First-principles data

When the (1 1 1) surface of zirconium iridium boride (Zr2Ir6B) (Fm-3m) (18.6 Å film) is calculated with rev-vdW-DF2, the density of states N(E) averaged over approximately EF ± 0.2 eV is 0.421 states/eV per atom.
When potassium tantalum niobium oxide (K2TaNbO6) (Fm-3m) is calculated with DFT-HSE06, the crystallographic density Dx is 5.883 g/cm3, the average nearest-neighbor distance is 2.155 angstrom, the cell length a is 7.968 angstrom, the mean Ta–neighbor distance (6 nearest neighbors) is 1.995 angstrom and the mean Nb–neighbor distance (6 nearest neighbors) is 1.989 angstrom.
We ran DFT-r2SCAN on Ba3Sr3Ca intermetallic (P6_3/m) and found that its density of states N(E) averaged over approximately EF ± 0.4 eV is 1.480 states/eV per atom.
When Ti substituting for Ta in AlB2-type TaB2 (P6/mmm) (1 in 8) is calculated with DFT-r2SCAN, the density of states N(E) averaged over approximately EF ± 0.4 eV is 0.292 states/eV per atom.
We ran r²SCAN+rVV10 on a neutral O-site vacancy (site 1 of 3) in lanthanum titanium oxide (La2Ti2O7) (C2/m) (33-atom cell, from the pure elements) and found that its formation energy is 6.27 eV.
When Cd2S2Se3Zn3 (Imm2) is calculated with DFT (LDA), the hole effective mass mh* harmonically averaged over directions is 0.209 m₀.
When the (010) surface of CsMgInAs2 (C2/m) (4.4 Å film) is calculated with DFT-HSE06, the ionization energy is 4.36 eV.
We ran PET-OMat-S (machine-learned potential) on the (1 0 1) surface of strontium palladium silicide (SrPd4Si4) (I4/m) (8.0 Å film) and found that its surface energy γ is 1.07 J/m^2.
We ran OFR2 on Sn substituting for Zr in Zr2S (P63/mmc) (1 in 16) and found that its density of states N(E) averaged over approximately EF ± 0.4 eV is 0.527 states/eV per atom.
When a nanosheet of O3PdTe (P2_1/m) (2 layers) is calculated with rVV10, the hole effective mass mh* harmonically averaged over directions is 1.746 m₀.
When the (110) surface of SrCO3 (Ama2) (5.4 Å film) is calculated with DFT-r2SCAN, the ionization energy is 5.98 eV.
We ran PBEsol+DMFT on a neutral Sr interstitial in SrCu3O4 (P4/mmm) (32-atom cell) and found that its max. long-lived d moment (PM state) is 0.783 Bohr magnetons and its maximum short-time (τ = 0) d-shell moment is 0.926 Bohr magnetons.